Computed values

formula  system  functional  remark  stable charge state across the Si0.25Ge0.75 band gap [e]
Ge dangling bond backed by Si_2Ge, with added Cl, in the interface region of SiO2 on a strain-relaxed Si0.25Ge0.75(001) substrate  0.9 Å deep in Si0.25Ge0.75, measured from interface 1  HSE06  one site in one model; shallow levels aren't counted; a lower structure may be missing  0.00